First-principles data

* gas-phase ion-pair formation e⁻ + pyrrole → C4H4N⁺ (SMILES C1=C[N]C=C1) + H⁻ + e⁻: B2GP-PLYP-D3(BJ)//ωB97X-D3(BJ) (remark: not checked against measurements; a ground state's spin is unsure) 0 K thermochemical threshold energy 12.57 eV
* gas-phase ion-pair process e⁻ + GaH(OH)2 → GaH(OH)⁺ + OH⁻ + e⁻: B2GP-PLYP-D3(BJ)//ωB97X-D3(BJ) (remark: not checked against measurements) 0 K thermochemical threshold energy 9.98 eV
* the gas-phase dissociative ionization e⁻ + RhH(PF3) → RhH⁺ + PF3 + 2 e⁻: ωB97M-V//ωB97X-D3(BJ) (remark: not checked against measurements; unsure, as CCSD(T) disagrees) 0 K thermochemical threshold energy 10.17 eV
* Cl⁻ production by DEA to gas-phase TaClBr2 with TaBr2 as the neutral fragment: ωB97M-V//ωB97X-D3(BJ) (remark: not checked against measurements; a ground state's spin is unsure) 0 K thermochemical threshold energy 1.22 eV
* Br-atom loss on electron ionization of gaseous BrCN (products: CN⁺ + Br + 2 e⁻), parent molecule: cyanogen bromide: CCSD(T)//ωB97X-D3(BJ) 0 K thermochemical threshold energy 17.70 eV
* gas-phase electron-impact dissociative ionization Si2H5Cl + e⁻ → H⁺ + SiH2ClSiH2 + 2e⁻, parent molecule: chlorodisilane: CCSD(T)//ωB97X-D3(BJ) (remark: not checked against measurements) 0 K thermochemical threshold energy 17.36 eV
* gas-phase electron-impact dissociative ionization IrF5 + e⁻ → F⁺ + IrF4 + 2e⁻: ωB97M-V//ωB97X-D3(BJ) (remark: not checked against measurements; includes a large, rough spin-orbit shift) 0 K thermochemical threshold energy 19.31 eV
* the gas-phase dissociative electron attachment e⁻ + SnCl3I → SnCl3 + I⁻: PBE0-D3(BJ)//ωB97X-D3(BJ) (remark: not checked against measurements) 0 K thermochemical threshold energy -0.56 eV